Calculations on scandium incorporated on the indium sublattice (ScIn) in bixbyite In2O3 [Ia-3] (indium site of C2 point symmetry, charge q = +2, scattering from mobile carriers omitted, [defect] = 1 × 10²⁶ m⁻³) with r²SCAN + T-matrix and Boltzmann transport (remark: this method missed its lab check on dopants that give free carriers) yield a lattice thermal conductivity at 300 K with defect scattering from the mass difference only of 13.0 W/mK.
Calculations on carbon incorporated on the oxygen sublattice (CO) in β-Ga2O3 (3-coordinated O site (two tetrahedral Ga neighbors), q = -1, 1 unpaired electron(s), free-carrier scattering excluded, 1e20 cm^-3, isotropic average) with HSE06 (partly with r²SCAN force constants) + T-matrix and Boltzmann transport (remark: the same calculation in r2SCAN missed its lab check on dopants that give free carriers; leaves out scattering by the defect's spin or reorientation) yield a lattice thermal conductivity at 300 K with defect scattering from the mass difference only of 16.2 W/mK.
Calculations on bismuth incorporated on the aluminum sublattice in α-Al2O3 [R-3c, no. 167] (q = +2, defect density 1×10²⁰ cm⁻³, without phonon-carrier scattering) with HSE06 (partly with r²SCAN force constants) + T-matrix and Boltzmann transport (remark: the same calculation in r2SCAN missed its lab check on dopants that give free carriers; the defect's scattering is probably a little low; may not be converged in the phonon mesh) yield an in-plane (⊥ c) lattice thermal conductivity at 300 K of 23.4 W/mK and a c-axis lattice thermal conductivity κ_L at 300 K of 24.4 W/mK.
Calculations on the cobalt interstitial (Co_i) in 2H-AlN (charge state -1, free-carrier scattering neglected, defect concentration 1 × 10²⁰ cm⁻³, directionally averaged) with HSE06 (partly with r²SCAN force constants) + T-matrix and Boltzmann transport (remark: the same calculation in r2SCAN missed its lab check on dopants that give free carriers; the defect's scattering is probably a little low; from a small supercell, whose images affect the defect strongly) yield a phonon thermal conductivity at 300 K including only the defect's force-constant perturbation and not its mass of 195 W/mK.